{"compound": "boehmite (aluminium oxyhydroxide)", "space_group": "Cmc21", "method": "r2SCAN+rVV10", "elastic stiffness constant C11 [GPa]": 362, "elastic stiffness constant C12 [GPa]": 21.0, "elastic stiffness constant C13 [GPa]": 91.1, "elastic stiffness constant C22 [GPa]": 133, "elastic stiffness constant C23 [GPa]": 74.7, "elastic stiffness constant C33 [GPa]": 332}
{"compound": "BaAg7Al5", "space_group": "Imm2", "method": "DFT (r2SCAN)", "elastic stiffness constant C44 [GPa]": 29.9, "elastic stiffness constant C55 [GPa]": 17.4, "elastic stiffness constant C66 [GPa]": 17.9}
{"compound": "MgHg2CdS4", "space_group": "I-42m", "method": "r2SCAN+rVV10", "elastic stiffness constant C11 [GPa]": 73.7, "elastic stiffness constant C12 [GPa]": 56.8, "elastic stiffness constant C13 [GPa]": 55.9, "elastic stiffness constant C33 [GPa]": 70.5, "elastic stiffness constant C44 [GPa]": 22.5, "elastic stiffness constant C66 [GPa]": 24.0}
{"compound": "CaCu2Sn2", "space_group": "C2/m", "method": "DFT (r2SCAN)", "elastic stiffness constant C46 [GPa]": 1.4}
{"compound": "Ba2BiMnS5", "space_group": "Cmc21", "method": "r2SCAN+rVV10", "elastic stiffness constant C11 [GPa]": 94.9, "elastic stiffness constant C12 [GPa]": 30.4, "elastic stiffness constant C13 [GPa]": 39.8, "elastic stiffness constant C22 [GPa]": 64.0, "elastic stiffness constant C23 [GPa]": 29.1, "elastic stiffness constant C33 [GPa]": 59.1}
{"compound": "CaSiF6·2H2O", "space_group": "P21/c", "method": "DFT (r2SCAN)", "elastic stiffness constant C46 [GPa]": 2.4}
{"compound": "Sr3InGaSi2", "space_group": "Imm2", "method": "DFT (r2SCAN)", "elastic stiffness constant C11 [GPa]": 112, "elastic stiffness constant C12 [GPa]": 17.6, "elastic stiffness constant C13 [GPa]": 22.4, "elastic stiffness constant C22 [GPa]": 76.4, "elastic stiffness constant C23 [GPa]": 22.9, "elastic stiffness constant C33 [GPa]": 93.6}
{"compound": "Sc3FeAg", "space_group": "P21/m", "method": "DFT (r2SCAN)", "elastic stiffness constant C46 [GPa]": -1.5}